Simulation summary

crystal	symmetry	theory	result
Ru2WP	P4/mmm, no. 123	r2SCAN meta-GGA	D(EF) 0.39 per eV per atom
CuLiF5	C2/c, no. 15	r2SCAN meta-GGA	average QTAIM atomic volume of Li 3.2 Å³; average QTAIM atomic volume of Cu 6.3 Å³; average QTAIM atomic volume of F 15.2 Å³